{"formula": "LuSi", "sg": "Cmcm, No. 63", "case": "fixed ScSi cell", "xc": "hybrid DFT (HSE06)", "density of states within about 0.2 eV of the Fermi level [states/eV per atom]": 0.338, "mean Fermi velocity [10⁵ m/s]": 6.431}
{"formula": "InMn2SbO6", "sg": "R3, No. 146", "xc": "DFT-PBEsol", "remark": "not the ground state", "volume [Å³/atom]": 12}
{"formula": "Fe7Co2", "sg": "P-31m, No. 162", "xc": "TM", "calculated band gap [eV]": 0.0}
{"formula": "Ir2CdGa", "sg": "P4/mmm", "xc": "DFT (r2SCAN)", "energy of formation [eV/atom]": -0.2}
{"formula": "SnGeO4", "sg": "I-4m2, No. 119", "case": "biaxially strained by +2% in the (001) plane", "xc": "DFT (r2SCAN)", "remark": "doubtful: two programs disagree under PBEsol", "lattice thermal conductivity across the c axis at 300 K [W/(m K)]": 8.742}
{"formula": "Sc3CaBa4Sb4", "sg": "I-42m, No. 121", "xc": "DFT-PBEsol", "remark": "doubtful: the average over energy may be far from the value at the Fermi level itself, and can even change the other way", "density of states within about 0.4 eV of the Fermi level [states/eV per atom]": 1.337}
{"formula": "AgCuZrMg", "sg": "F-43m, No. 216", "xc": "HISS+SOC", "density of states within about 0.2 eV of the Fermi level [states/eV per atom]": 0.372, "mean Fermi velocity [10⁵ m/s]": 5.738}
{"formula": "Au3Rh", "sg": "Pm-3m, No. 221", "xc": "DFT-PBEsol", "density of states within about 0.4 eV of the Fermi level [states/eV per atom]": 0.996, "shear modulus (Hill average) [GPa]": 33.37, "Young's modulus (Hill average) [GPa]": 94.82, "highest zone-centre vibration of the computed cell [cm⁻¹]": 183.2, "energy of mixing from Au and Rh in the Fm-3m structure [meV/atom]": 156.5, "Poisson's ratio (Hill average)": 0.421}
{"formula": "ThCdF6", "sg": "Fm-3m, No. 225", "xc": "HISS", "volume [Å³/atom]": 22}
{"formula": "Sn8Pt3Ir", "sg": "Pm-3m, No. 221", "xc": "DFT-PBEsol", "volume [Å³/atom]": 22}
{"formula": "Ga7NP6", "sg": "I-4m2, No. 119", "xc": "hybrid DFT (HSE06)", "lowest optical phonon at the zone centre (negative if imaginary) [cm⁻¹]": 63.92}
{"formula": "MgCd2ZnTe4", "sg": "Pmm2", "xc": "DFT-PBEsol", "remark": "doubtful", "mean electronic relative permittivity": 7.929, "mean lattice thermal conductivity at 300 K [W/(m K)]": 4.815, "mean lattice thermal conductivity at 300 K with a single isotope of each element [W/(m K)]": 4.899, "long-wavelength refractive index (mean over directions)": 2.816}
{"formula": "Sn3Ca2O8", "sg": "C2/m, No. 12", "case": "under uniaxial strain of -1% in the [010] direction", "xc": "HSE06+BSE", "refractive index at 589 nm with excitons": 1.942}
{"formula": "Y3MgN", "sg": "Pm-3m, No. 221", "case": "biaxially strained by -3% in the (001) plane", "xc": "LDA (VWN)", "calculated band gap [eV]": 0.0}
{"formula": "Ag2NaRbSe2", "sg": "P-3m1, No. 164", "xc": "hybrid DFT (HSE06)", "density [g/cm³]": 5.114, "mean distance to the nearest neighbour [Å]": 2.881, "lattice constant a [Å]": 4.555, "lattice constant c [Å]": 8.712, "mean distance from the Rb site to its 12 nearest neighbours [Å]": 3.671}
{"formula": "La3AuS6", "sg": "P-1", "case": "-3.6% biaxial strain in the (001) plane, other dimensions held", "xc": "DFT (r2SCAN)", "energy relative to the unstrained cell [meV/atom]": 36.36, "mean in-plane stress, positive in tension [GPa]": -6.753}
{"formula": "MoTi", "sg": "I4/mmm, No. 139", "xc": "DFT (r2SCAN)", "density [g/cm³]": 7.491, "mean distance to the nearest neighbour [Å]": 2.709, "lattice constant a [Å]": 4.473, "lattice constant c [Å]": 12.75, "mean distance from the Mo site to its 8 nearest neighbours [Å]": 2.724}
{"formula": "AgCuSc2Se4", "sg": "I-42m", "case": "+0.75% uniaxial strain along [001]", "xc": "DFT-PBEsol", "mean electronic relative permittivity": 8.379, "long-wavelength refractive index (mean over directions)": 2.895}
{"formula": "Ba2SrIn", "sg": "P4/mmm", "xc": "DFT-PBEsol", "remark": "without LO-TO splitting", "top optical phonon [cm-1]": 93}
{"formula": "TiV2C2", "sg": "Immm", "xc": "vdW-DF3-opt2", "density of states within about 0.2 eV of the Fermi level [states/eV per atom]": 0.409}
{"formula": "LaYSbO2", "sg": "I4mm", "xc": "DFT-PBEsol", "resistivity times mean free path, ρλ (along c) [10⁻¹⁶ Ω m²]": 5526}
{"formula": "CdCa2NSb", "sg": "P4/mmm, No. 123", "xc": "PET-MAD-S 1.6 (machine-learned potential)", "shear modulus (Hill average) [GPa]": 43.92, "Young's modulus (Hill average) [GPa]": 107.3, "elastic constant C11 [GPa]": 117.8, "elastic constant C12 [GPa]": 23.51, "elastic constant C13 [GPa]": 44.99, "elastic constant C33 [GPa]": 118.2}
{"formula": "CdHgZn2Te4", "sg": "R3m", "xc": "DFT-PBEsol", "remark": "without LO-TO splitting", "top optical phonon [cm-1]": 184}
{"formula": "Er3Sb2Te", "sg": "P-3m1, No. 164", "xc": "hybrid DFT (HSE06)", "density of states within about 0.2 eV of the Fermi level [states/eV per atom]": 0.291, "spin polarisation near the Fermi level [%]": -1.70, "largest spin moment on one atom [μB]": 3.022}
{"formula": "BiYNa2Te4", "sg": "P2/m, No. 10", "case": "biaxially strained by -2% in the (100) plane", "xc": "DFT (r2SCAN)", "lowest optical phonon at the zone centre (negative if imaginary) [cm⁻¹]": 39.64, "mean electronic relative permittivity": 8.796, "long-wavelength refractive index (mean over directions)": 2.966}
{"formula": "Cu2InGaO4", "sg": "P2/m", "xc": "DFT (r2SCAN)", "energy of formation [eV/atom]": -1.4}
{"formula": "SnGe5Si2", "sg": "Cmm2", "case": "+3% biaxial strain in the (001) plane", "xc": "DFT (r2SCAN)", "lattice constant a [Å]": 8.333, "lattice constant b [Å]": 8.354, "lattice constant c [Å]": 5.601, "density [g/cm³]": 4.583, "mean distance to the nearest neighbour [Å]": 2.489, "shortest distance from Ge to its first shell of neighbours [Å]": 2.462}
{"formula": "Bi2CdZn3P2N8", "sg": "P1, No. 1", "xc": "DFT (r2SCAN)", "remark": "without LO-TO splitting", "top optical phonon [cm-1]": 934}
{"formula": "SAt", "sg": "P-1, No. 2", "case": "fixed SeAt cell", "xc": "PET-MAD-S 1.6+D3(BJ) (machine-learned potential)", "remark": "doubtful: it relaxed to a cell whose proportions differ from the given one's by over 8%; without LO-TO splitting", "top optical phonon [cm-1]": 419}
{"formula": "Sn2Pb3S3Se2", "sg": "R3m, No. 160", "xc": "DFT-PBEsol", "energy of formation [eV/atom]": -0.5}
{"formula": "Zr4Nb4Al3Ga", "sg": "Amm2", "xc": "hybrid DFT (HSE06)", "density of states within about 0.4 eV of the Fermi level [states/eV per atom]": 0.659}
{"formula": "GaAlTe5", "sg": "I-4, No. 82", "xc": "hybrid DFT (HSE06)", "volume [Å³/atom]": 33}